Calculated properties

* a Si vacancy near the interface of SiO2 on 4H-SiC(1-100), 3.8 Å into the 4H-SiC from interface 2, at a site bonded to 4 C: r2SCAN (remark: one site in one model; the defect moves or rebonds away from this site; the same calculation in HSE06 missed its lab check) +2/+1 CTL referenced to the 4H-SiC VBM 0.84 eV, +1/0 CTL referenced to the 4H-SiC VBM 1.51 eV, 0/-2 CTL referenced to the 4H-SiC VBM 1.76 eV